Compound & Space group & Case & Method & Li-O bond length (most elongated bond of this type) under a tensile strain of 8.6% [Å] & Li-O bond length (most elongated bond of this type) under a tensile strain of 9% [Å] & Li-O bond length (most elongated bond of this type) under a tensile strain of 9.4% [Å] & Li-O bond length (most elongated bond of this type) under a tensile strain of 9.8% [Å] & Li-O bond length (most elongated bond of this type) under a tensile strain of 10.5% [Å] & Li-O bond length (most elongated bond of this type) under a tensile strain of 12% [Å] \\
\hline
LiTaO3 & R3c & LiNbO3-type structure, in uniaxial strain normal to (10-10), lateral lattice held & r2SCAN & 2.422 & 2.460 & 2.516 & 2.560 & 2.636 & 2.786 \\